slab model of the orthorhombic Pca21 Hf₀.₅Zr₀.₅O₂ (011) surface (free-standing, 8 cation layers), polar axis c, Hf and Zr in alternate planes, at -3% biaxial strain, bare, faces named by its polarization as cut by HSE06 on r2SCAN+rVV10 geometries (remark: not checked against measurements) → energy of the equally strained parent crystal relative to the unstrained bulk monoclinic (P21/c) phase 141.5 meV per cation
free-standing (100) slab of antipolar orthorhombic (Pbca) ZrO₂ with 6 cation layers, indices based on a 10.1 × 5.3 × 5.1 Å unit cell, +3% in-plane biaxial strain, no adsorbates by r2SCAN+rVV10 (remark: not checked against measurements) → energy of the equally strained parent crystal relative to the unstrained bulk monoclinic (P21/c) phase 94.6 meV per cation
slab model of the orthorhombic Pca21 HfO₂ (010) surface (free-standing, 6 cation layers), polar c axis, +3% in-plane biaxial strain, unpassivated by HSE06 on r2SCAN+rVV10 geometries (remark: not checked against measurements) → energy of the equally strained parent crystal relative to the unstrained bulk monoclinic (P21/c) phase 136.6 meV per cation